delta-elemental chromium, isolated Cu impurity; r2SCAN meta-GGA; ΔV$_{rel}$(Cu) -0.5 Å3